Calculated properties

Q: What does GGA-PBEsol give for Mg5Zr3 [I4/mmm, No. 139] (-1.5% (001) biaxial strain)?
A: The cell volume per atom is 21.3 Å³ per atom.

Q: What does revTPSS give for L12 titanium trialuminide?
A: The near-Fermi-level density of states (DOS, window half-width ≈ 0.2 eV) is 0.580 states/eV per atom and the average band velocity magnitude at EF is 5.222 10⁵ m/s.

Q: What does MACE-MPA-0 (machine-learned potential) give for ZrFe2In [P4/mmm]?
A: The bulk modulus B is 116 GPa.

Q: What does HSE06+D3 give for Ga5Al3Te3Se5 [P3m1, No. 156] (under 0.5 GPa)?
A: The cell volume per atom is 26.7 Å³ per atom.

Q: What does PET-OMat-S (machine-learned potential) give for Pt3Au2Ga2 [R-3m]?
A: The min. optical phonon freq. at Γ (imag. as negative) is 54.28 1/cm.

Q: What does MS2 give for Pt3AgGa2 [P4/mmm, No. 123]?
A: The near-Fermi-level density of states (DOS, window half-width ≈ 0.2 eV) is 0.341 states/eV per atom.

Task: estimate the mBEEF result for Fe5Pb [P-3m1, No. 164] (FM state).
Answer: near-Fermi-level density of states (DOS, window half-width ≈ 0.2 eV) 0.550 states/eV per atom, spin polarisation near the Fermi level -32.03 % and largest atomic spin magnetic moment 2.831 Bohr magnetons

Q: What does r²SCAN give for Tl2LiAgBr2Cl2 [Pmm2, No. 25]?
A: The orientationally averaged effective hole mass (harmonic average) is 0.752 m_0 and the median optical transition energy E_med is 6.692 eV.

Task: estimate the DFT-LDA result for sodium hexafluoroiridate(IV) [P-31m, No. 162].
Answer: near-Fermi-level density of states (DOS, window half-width ≈ 0.2 eV) 0.843 states/eV per atom, spin polarisation near the Fermi level -93.98 % and largest atomic spin magnetic moment 0.661 Bohr magnetons

Q: What does PET-OMAD-S (machine-learned potential) give for Ir2HgGa [P4_2/mmc, No. 131]?
A: The E_f is 0.07 eV/atom.

Task: estimate the r2SCAN+D3(BJ) result for C14H12Cl6Si2 [P-1, No. 2] (remark: doubtful: the cell isn't fully relaxed).
Answer: conduction-band effective mass 2.58 m_0

Q: What does PET-OMAD-S (machine-learned potential) give for PbCd3Se3Te [Pmm2, No. 25]?
A: The cell volume per atom is 32.1 Å³ per atom.